Calculated properties

Within PBEsol ΔSCF on r²SCAN+rVV10 geometries, an N atom (in a molecule with no bond to the surface; bonded to 2 C; accepting an H bond from O) of intact adsorbed imidazole on (101) face of alpha-cristobalite SiO2 carrying 4.9 hydroxyls per square nanometre as single silanols (coverage 0.61 per nm²) (remark: not checked against measurements) is found to have a core-level N 1s binding-energy shift (relative to N bonded to 2 C in gaseous imidazole) of 0.22 eV.